First-principles data

ScCrW4 (space group Cm), at p = 3 GPa | GGA-PBEsol | atomic volume: 15.3 Å3/atom
Pb4CdS2Te3 (space group Cm) | PET-MAD-S 1.6 (machine-learned potential) | atomic volume: 30.8 Å3/atom
Zr2TiS2Se4 (space group P3m1), -1% (0001) biaxial strain | r2SCAN+D3(BJ) | atomic volume: 23.0 Å3/atom
MgCdSe2 (space group P-4m2) | HSE | atomic volume: 27.6 Å3/atom